Compound & Symmetry & Theory & Result \\
\hline
triclinic In3PO4 & P1 & DFT-r2SCAN & formation enthalpy -1.59 eV per atom \\
orthorhombic Ga2IBr & Amm2 & r2SCAN+D4 & DOS effective mass of electrons mde 0.51 m0; minimum energy separation to the next conduction band for states near the CBM 0.85 eV; minimum directional electron effective mass 0.22 m0; heaviest principal electron mass 0.59 m0; energy of the next band above the CBM at the same k-point, relative to the CBM 1.04 eV; density of states effective mass of holes mdh 1.04 m0 \\
triclinic cesium barium mercury fluoride (Cs2BaHg2F4) & P-1 & r2SCAN+rVV10 & formation enthalpy -2.53 eV per atom \\
cubic potassium strontium gallium hydride (KSrGaH6) & F-43m & DFT-HSE06 & theoretical smallest valence-to-conduction band separation at the same k-point 3.52 eV \\
orthorhombic rubidium gold phosphide (RbAuP) & Cmce & DFT-r2SCAN & mass density 6.04 g/cm^3; formation energy with respect to competing phases -27 meV atom⁻¹; cohesive energy Ec 3.09 eV per atom \\
orthorhombic ZrAsTe & Immm & r2SCAN with spin-orbit coupling & E_inv (r2SCAN, negative for inverted bands) -1.78 eV \\
hexagonal Ta3NTe3 & P6_3/m & DFT-r2SCAN & net magnetization 0.00 μ_B/atom \\
tetragonal potassium thiogallate & I-42d & DFT-PBE & formation enthalpy -1.02 eV per atom \\
hexagonal Ni3Pd3Ge2As & P-62m & DFT-r2SCAN & formation energy with respect to competing phases 19 meV atom⁻¹ \\
ScWTcOs & Pmma & DFT-r2SCAN & mass density 13.58 g/cm^3; formation energy with respect to competing phases 21 meV atom⁻¹; cohesive energy Ec 6.90 eV per atom; density of states at the Fermi level 0.24 per eV per atom \\
tetragonal protactinium gallium antimonide (Pa2GaSb3) & P-4m2 & DFT-PBEsol & temperature coefficient of the phonon-limited resistivity at 300 K 0.35 % per K \\
tetragonal potassium thallium indium sulfide (K2TlInS4) & I-42m & DFT-r2SCAN & volume per atom 26.0 Å³/atom \\